DFT-PBEsol run on NaRb₂TlBr₆ (R-3), keeping the NaRb₂TlCl₆ lattice (remark: without LO-TO splitting) finished: highest Γ-point phonon frequency = 251 1/cm
PET-OMat-S (machine-learned potential) run on Ge5SSe2Te2 (R-3m) finished: enthalpy of formation = -0.14 eV atom⁻¹